Calculated properties

Q: What does GW (G0W0 from HSE06) give for ordered Si$_{0.5}$Sn$_{0.5}$ (Pnnm, No. 58)?
A: The calculated band gap is 0.81 eV.

Task: estimate the DSH result for K$_2$NaIrH$_6$ (Fm$\bar{3}$m, No. 225).
Answer: calculated band gap 5.91 eV

Task: estimate the LDA result for Li$_5$AgCu$_4$ (Cmmm, No. 65).
Answer: calculated band gap 0.00 eV

Task: estimate the HSE12 result for PdAl$_2$ (Fm$\bar{3}$m, No. 225).
Answer: calculated band gap 0.00 eV

Task: estimate the MN15-L result for NaCl-type cadmium selenide (-2% (001) biaxial strain).
Answer: calculated band gap 0.22 eV
In experiments on unstrained CdSe (phase not stated), the band gap is 1.74 eV (direct, approximate).

Q: What does DD-r²SCANH give for gallium niobate (GaNbO$_4$) (P2$_1$2$_1$2, No. 18) (using the AlNbO$_4$ cell parameters)?
A: The calculated band gap is 4.22 eV.

Q: What does r²SCANh+SOC give for LaLi5F8 (I-4m2)?
A: The calculated band gap is 9.29 eV.

Task: estimate the optB88-vdW result for Ga2AsTe (R-3m).
Answer: calculated band gap 0.00 eV